* LiCu3I4 in No. 215, Se_{I}, 1-in-16 replacement: PBEsol a-axis lattice constant 5.992 Å, mean dopant–neighbour distance over the 4 closest atoms 2.340 Å, change in average atomic volume -1.673 %
* In2GaP2As in No. 156, Hg_{In} (site 4 of 4), 1-in-12 replacement: PBEsol a-axis lattice constant 4.074 Å, lattice parameter c 20.36 Å, mean dopant–neighbour distance over the 4 closest atoms 2.522 Å, change in average atomic volume -0.356 %